Simulation summary

HgAl2S4 (I-4) was studied in HSE06 hybrid DFT, where its calculated bandgap equals 3.13 eV.
LuGa2 (Imma) was studied in r2SCAN meta-GGA, where its plasma frequency equals 4.62 eV, its root mean square (RMS) electron velocity on the Fermi surface equals 6.03 ×10⁵ m/s, its bulk resistivity × electron mean free path equals 14.6 ×10⁻¹⁶ Ω m², its ħω_p,min equals 4.26 eV, its largest intraband plasma frequency equals 5.26 eV and its product of bulk resistivity and mean free path (ρ0λ) along the optimal axis equals 10.7 ×10⁻¹⁶ Ω m².
Within r2SCAN+rVV10, C16H12CuN4O4 (C2/c) is found to have a slope of Eg versus pressure of 16.1 meV/GPa, a calculated band gap volume deformation potential of -0.18 eV, a calculated direct band gap deformation potential ∂Eg,dir/∂ln V of -0.18 eV and a bulk modulus B of 11.2 GPa.
Within r2SCAN meta-GGA, YVFe2 (P4/mmm) is found to have a magnetisation μ0M of 0.48 T and a degree of spin polarisation at the Fermi energy of -45 %.